First-principles data

r2SCAN run on Ni2SnPb7 (C2, #5) finished: atomic volume = 27.1 Å^3/atom
LDA run on ScAuAg (I4mm, #107) finished: atomic volume = 17.4 Å^3/atom
r2SCAN+rVV10 run on Ta5Mo (C2/m, #12) finished: atomic volume = 17.4 Å^3/atom
r2SCAN run on HgSb2Te2Cl2 (C2/m, #12) finished: atomic volume = 31.5 Å^3/atom